Computed values

1. bilayer GaSe (parallel, AbbA BccB → AbbA CaaC sliding), εxx = εyy = -2%, atomic planes listed from the bottom, A/B/C for anions and a/b/c for cations: rev-vdW-DF2 (remark: not checked against measurements; sensitive to the choice of valence shells) shear domain wall energy (Frenkel-Kontorova model) 0.654 eV/nm, energy per unit length of a tensile strain soliton (FK model) 1.073 eV/nm, tensile domain wall width (Frenkel-Kontorova model) 7.46 nm
2. parallel bilayer WSi2N4, AbBcBbA BcCaCcB → AbBcBbA CaAbAaC sliding, εxx = εyy = -2%, atomic planes listed from the bottom, A/B/C for anions and a/b/c for cations: r2SCAN+rVV10 (remark: not checked against measurements) shear domain wall energy (Frenkel-Kontorova model) 1.636 eV/nm, energy per unit length of a tensile strain soliton (FK model) 2.785 eV/nm, tensile domain wall width (Frenkel-Kontorova model) 13.46 nm
3. a bilayer of MoSSe (Se-Mo-S from the bottom) on MoSSe (S-Mo-Se from the bottom) sliding from AbA BcB to AbA CaC stacking, under a vertical pressure of 2 GPa, sites lettered from the bottom, anions in capitals: r2SCAN+rVV10 (remark: not checked against measurements) shear domain wall energy (Frenkel-Kontorova model) 1.140 eV/nm, energy per unit length of a tensile strain soliton (FK model) 1.846 eV/nm, tensile domain wall width (Frenkel-Kontorova model) 5.18 nm
4. bilayer GaS (parallel, AbbA BccB → AbbA CaaC sliding), εxx = εyy = +4%, atomic planes listed from the bottom, A/B/C for anions and a/b/c for cations: rev-vdW-DF2 (remark: not checked against measurements) shear domain wall energy (Frenkel-Kontorova model) 0.702 eV/nm, energy per unit length of a tensile strain soliton (FK model) 1.079 eV/nm, tensile domain wall width (Frenkel-Kontorova model) 5.77 nm
5. S/S-interfaced GaSe-type Ga2SSe bilayer, atomic planes Se-Ga-Ga-S-S-Ga-Ga-Se from the bottom, sliding AbbA BccB to AbbA CaaC, anion positions in capital letters, lowest atomic plane first: r2SCAN+rVV10 (remark: not checked against measurements) shear domain wall energy (Frenkel-Kontorova model) 0.740 eV/nm, energy per unit length of a tensile strain soliton (FK model) 1.206 eV/nm, tensile domain wall width (Frenkel-Kontorova model) 6.87 nm
6. an antiparallel bilayer of GeI2 sliding from AbC AcB to AbC BaC stacking, sites lettered from the bottom, anions in capitals: rev-vdW-DF2 (remark: not checked against measurements; sensitive to the choice of valence shells) shear domain wall energy (Frenkel-Kontorova model) 0.424 eV/nm, energy per unit length of a tensile strain soliton (FK model) 0.689 eV/nm, tensile domain wall width (Frenkel-Kontorova model) 4.70 nm